{"compound": "CsCuBr2", "space_group": "#129", "method": "PET-OMAD-S (machine-learned potential)", "C11 [GPa]": 30.37, "C12 [GPa]": 35.86, "C13 [GPa]": 6.50, "C33 [GPa]": 32.96, "C44 [GPa]": 4.19}
{"compound": "AgCd2AlSe4", "space_group": "Cm", "system": "-1.5% uniaxial strain along [100]", "method": "r²SCAN", "mean atomic volume [Å^3/atom]": 26.7}
{"compound": "ZrGeO4", "space_group": "#125", "method": "HSE06", "unit-cell parameter a [angstrom]": 5.119, "c [angstrom]": 4.691, "volumetric mass density [g/cm3]": 6.157, "average nearest-neighbor distance [angstrom]": 1.849, "d_min(Zr–first shell) [angstrom]": 2.203, "longest Zr bond length in the first coordination shell [angstrom]": 2.203}
{"compound": "W2IrPtNi2", "space_group": "P4mm", "method": "LAK", "remark": "doubtful", "electronic DOS in a window of about ±0.2 eV centered on the Fermi energy [states/eV per atom]": 0.848}